First-principles data

At the r2SCAN+D3(BJ) level, gamma-selenious anhydride shows a cell parameter a of 5.088 Å, a b of 4.509 Å, a lattice parameter c of 14.78 Å, a crystal density of 4.348 g/cc and a mean NN distance of 1.683 Å. Experiment gives SeO2 (selenolite, tetragonal, P42/mbc) a density of 4.161 g/cm³ (299 K, X-ray diffraction).